DFT results

We ran r2SCAN meta-GGA on YNi₂GeP (space group I4mm) and found that its colour CIELAB (L*) is 73, its colour CIELAB (a*) is -2, its colour CIELAB (b*) is 6 and its colour CIELAB (C*) is 6.
When Ta₃Ga (space group I-4) is calculated with r2SCAN meta-GGA, the colour CIELAB (L*) is 78, the colour CIELAB (a*) is 1, the colour CIELAB (b*) is 3 and the colour CIELAB (C*) is 3.
We ran r2SCAN meta-GGA on Sc5Cu2Al4 (space group Pbam) and found that its colour CIELAB (L*) is 79, its colour CIELAB (a*) is -1, its colour CIELAB (b*) is 3 and its colour CIELAB (C*) is 3.
When HoNiC₂ (space group Amm2) is calculated with r2SCAN meta-GGA, the colour CIELAB (L*) is 69, the colour CIELAB (a*) is 3, the colour CIELAB (b*) is 9 and the colour CIELAB (C*) is 10.
We ran r2SCAN meta-GGA on Ba₃Ga₂Sn₄ (space group C2/m) and found that its colour CIELAB (L*) is 72, its colour CIELAB (a*) is 0.00, its colour CIELAB (b*) is -3 and its colour CIELAB (C*) is 3.
We ran r2SCAN meta-GGA on W₂Ir₅Pt (space group Amm2) and found that its colour CIELAB (L*) is 80, its colour CIELAB (a*) is -2, its colour CIELAB (b*) is -2 and its colour CIELAB (C*) is 2.
When Ba2Pd6AlSn (space group C2/m) is calculated with r2SCAN meta-GGA, the colour CIELAB (L*) is 77, the colour CIELAB (a*) is -1, the colour CIELAB (b*) is -2 and the colour CIELAB (C*) is 2.
When Ni2AgSi4 (space group R-3m) is calculated with r2SCAN meta-GGA, the colour CIELAB (L*) is 75, the colour CIELAB (a*) is -1, the colour CIELAB (b*) is -2 and the colour CIELAB (C*) is 2.
We ran r2SCAN meta-GGA on Au₈In (space group I4/mmm) and found that its colour CIELAB (L*) is 84, its colour CIELAB (a*) is 11, its colour CIELAB (b*) is 16 and its colour CIELAB (C*) is 20.
When Ag6Ga3Al2 (space group R-3m) is calculated with r2SCAN meta-GGA, the colour CIELAB (L*) is 91, the colour CIELAB (a*) is -1, the colour CIELAB (b*) is 1 and the colour CIELAB (C*) is 1.
When HfCuAs₂ (space group P4/nmm) is calculated with r2SCAN meta-GGA, the colour CIELAB (L*) is 77, the colour CIELAB (a*) is 2, the colour CIELAB (b*) is 4 and the colour CIELAB (C*) is 4.
We ran r2SCAN meta-GGA on Sr₂Pd₃P₃ (space group Immm) and found that its colour CIELAB (L*) is 67, its colour CIELAB (a*) is 4, its colour CIELAB (b*) is 0.00 and its colour CIELAB (C*) is 4.
We ran r2SCAN meta-GGA on SrAu₄Al (space group Cmcm) and found that its colour CIELAB (L*) is 90, its colour CIELAB (a*) is -2, its colour CIELAB (b*) is 4 and its colour CIELAB (C*) is 4.
When BaRhAgSn2 (space group I-4m2) is calculated with r2SCAN meta-GGA, the colour CIELAB (L*) is 68, the colour CIELAB (a*) is 0.00, the colour CIELAB (b*) is -4 and the colour CIELAB (C*) is 4.
We ran r2SCAN meta-GGA on Zr₂Rh₃Ir₃ (space group Pmmm) and found that its colour CIELAB (L*) is 77, its colour CIELAB (a*) is 8, its colour CIELAB (b*) is -2 and its colour CIELAB (C*) is 9.
We ran r2SCAN meta-GGA on CaPtSn3 (space group I4mm) and found that its colour CIELAB (L*) is 81, its colour CIELAB (a*) is 0.00, its colour CIELAB (b*) is -2 and its colour CIELAB (C*) is 2.